[the study of doping limits (r²SCAN, against HSE06's band edges)] TbPO4 (space group P21/c): n-type Fermi-level limit below EC = 1.99 eV, EF − EV at the p-type doping limit = 1.31 eV, lesser of the p-type doping limit above EV and the n-type doping limit below EC = 1.31 eV
[the study of doping limits (r²SCAN+rVV10, against HSE06's band edges)] AgCuCdSiSe₄ (space group I4̄): n-type Fermi-level limit below EC = 0.66 eV, EF − EV at the p-type doping limit = 0.36 eV